Calculations on Na2Bi2S3O (space group Imm2) with r²SCAN (remark: doubtful: the cell and its end members may not have kept one structure) yield a mixing energy relative to NaBiS2 and NaBiO2 in the I41/amd structure of 97.95 meV per atom.